{"formula": "amorphous HfO₂ film surface with an areal OH density of 6.7/nm²", "case": "reaction [C6H6O3P]* + HfCl4 → Cl* + [C6H6O3P]HfCl3* at a full inhibitor layer of phenylphosphonic acid (bound by PhPO3H2 + OH* → PC6H5O3* + H* + H2O; 3.3 per nm²), supercell area of 1.19 nm²", "xc": "ωB97M-V//r2SCAN+rVV10", "remark": "not checked against measurements; in the adsorbed product the ligand only bridges to the surface; one patch of a glass that a learned potential made", "ΔE, separated reactants → adsorbed products [eV]": -1.48}